Computed values

Crystal	Symmetry	System	Method	Remark	Result
hafnium zirconate	Pc	lanthanum-on-zirconium substitution, spin magnetic moments of 3 and 2 μB in charge states +2 and +1, respectively	r²SCAN	the same atoms are lower as another defect; the spin is unsure; one charge would lose its carrier to a band; the host itself traps this carrier about as well; this method missed its lab check	(+/2+) double donor level above the valence band -0.13 eV; (+/2+) double donor level below the conduction band 4.60 eV
cubic boron nitride	F-43m	manganese-on-boron substitution, spin magnetic moments of 4 and 5 μB in charge states 0 and -1, respectively	r²SCAN	this method missed its lab check	(-/0) acceptor level above the valence band 2.58 eV; (-/0) acceptor level below the conduction band 2.42 eV